Simulation summary

HgLi2SiS2Se2 (space group C2)
functional: DFT (LDA)
formation energy: -0.84 eV per atom

strontium nickel fluoride SrNi2F6 (space group P-31m)
functional: DFT (LDA)
remark: doubtful: it includes the strain energy of another functional's geometry
formation energy: -2.53 eV per atom

calcium magnesium sulfide CaMgS2 (space group P4/mmm)
functional: DFT-PBEsol
formation energy: -1.79 eV per atom

In5PSb4 (space group R3m)
functional: BLYP
formation energy: -0.21 eV per atom

Zn5CdSTe3Se2 (space group Cm)
functional: PET-OMAD-S (machine-learned potential)
formation energy: -0.51 eV per atom

Ga4PSb3 (space group Amm2)
functional: DFT-PBEsol
formation energy: -0.14 eV per atom

yttrium titanium boride YTiB4 (space group Immm)
functional: DFT-HSE06
remark: doubtful: it includes the strain energy of another functional's geometry
formation energy: -0.75 eV per atom

intermetallic Ti3Pd2Zn (space group P4mm)
functional: r²SCAN+D3(BJ)
formation energy: -0.48 eV per atom

intermetallic LaIr (space group P6_3/mmc)
functional: PET-OMat-S (machine-learned potential)
formation energy: -0.74 eV per atom

intermetallic BaAu2 (space group P6/mmm)
functional: DFT-HSE06
formation energy: -0.72 eV per atom

intermetallic HfZrGa2 (space group Amm2)
functional: PET-OMAD-S (machine-learned potential)
formation energy: -0.63 eV per atom

magnesium platinum silicide Mg2Pt3Si (space group R-3m)
functional: DFT-PBEsol
formation energy: -0.84 eV per atom

Cr2AlB (space group P63/mmc)
functional: DFT-r2SCAN
formation energy: 0.00 eV per atom

Ag2KPO4 (space group I-42m)
functional: r²SCAN+D4
formation energy: -1.65 eV per atom

intermetallic Ir3Ni (space group R-3m)
functional: DFT-HSE06
remark: doubtful: it includes the strain energy of another functional's geometry
formation energy: -0.02 eV per atom

Lu3SeS2 (space group P-3m1)
functional: r²SCAN+SOC
formation energy: -1.99 eV per atom

NiAs-type IrSb
functional: DFT-PBEsol
formation energy: -0.19 eV per atom

intermetallic YIr2Sn (space group I4/mmm)
functional: r²SCAN+rVV10
formation energy: -0.59 eV per atom

Ga2In3P4As (space group Imm2)
functional: DFT-HSE06
formation energy: -0.38 eV per atom

zirconium titanium niobium germanide Zr4Ti3NbGe4 (space group I-42m)
functional: DFT-PBEsol
formation energy: -0.80 eV per atom

VK2Br3F (space group Immm)
functional: DFT-r2SCAN
remark: not the ground state
formation energy: -2.09 eV per atom

Ge2Si (space group Fm-3m)
functional: DFT-PBEsol
formation energy: 0.34 eV per atom

Mg2Be2STe3 (space group Pmm2)
functional: DFT-HSE06
formation energy: -0.81 eV per atom

Ca2AuAs (space group Fm-3m)
functional: optB88-vdW
formation energy: -1.11 eV per atom